DFT results

Task: estimate the GGA-PBE result for La3Ni4Sn4 (Immm, no. 71).
Answer: heat of formation -0.56 eV atom⁻¹

Task: estimate the SCAN result for In2Ga2SbBi3 (Pm, no. 6) (remark: doubtful: it includes the strain energy of another functional's geometry).
Answer: heat of formation 0.07 eV atom⁻¹

Q: What does PBE+U give for Ba2SrNi2O5 (Immm, no. 71)?
A: The heat of formation is -2.17 eV atom⁻¹.

Task: estimate the MACE-MPA-0 (machine-learned potential) result for CrTa3N4 (R-3m, no. 166).
Answer: heat of formation -0.82 eV atom⁻¹

Q: What does rVV10 give for Ca3Ag3AsP2 (P3) (remark: doubtful: it includes the strain energy of another functional's geometry)?
A: The heat of formation is -0.77 eV atom⁻¹.

In experiments on Nb2O5 (phase not stated), the formation enthalpy is -1905 kJ/mol (298 K).
Q: What does r2SCAN+rVV10 give for Nb2O5 (Pbam, no. 55) (remark: doubtful: it includes the strain energy of another functional's geometry)?
A: The heat of formation is -2.86 eV atom⁻¹.

In the lab, NaCl (Fm-3m) shows a formation enthalpy of -411 kJ/mol (298 K, bomb calorimetry).
Task: estimate the PET-OMat-S+D3(BJ) (machine-learned potential) result for B1 NaCl.
Answer: heat of formation -2.08 eV atom⁻¹

Q: What does MACE-MPA-0 (machine-learned potential) give for Mg3Zn2CdSe6 (P31m, no. 157)?
A: The heat of formation is -0.97 eV atom⁻¹.

Task: estimate the SevenNet-0 (machine-learned potential) result for BaZrO2F2 (R3m, no. 160).
Answer: heat of formation -3.35 eV atom⁻¹

When InI (Cmcm) is measured, the formation enthalpy is -116.3 kJ/mol (298 K).
Task: estimate the GGA-PBE result for InI (Fm-3m, no. 225).
Answer: heat of formation -0.58 eV atom⁻¹

Q: What does GGA-PBEsol give for PdCo2 (P-3m1, no. 164) (remark: doubtful: it includes the strain energy of another functional's geometry)?
A: The heat of formation is 0.10 eV atom⁻¹.

Task: estimate the GGA-PBEsol result for Al4HfTiO10 (Amm2, no. 38).
Answer: heat of formation -3.19 eV atom⁻¹